First-principles data

Compound; Space group; System; Method; Computed band gap [eV]; lab value
w-BN; P63mc; -; GW (G0W0@LDA); 7.01; BN (hexagonal, P63/mmc): band gap 6.4 eV (approximate)
Pb₃HfSn₂O₉; Cmmm, orthorhombic; at a pressure of 6 GPa; DFT-PBEsol; 2.64; -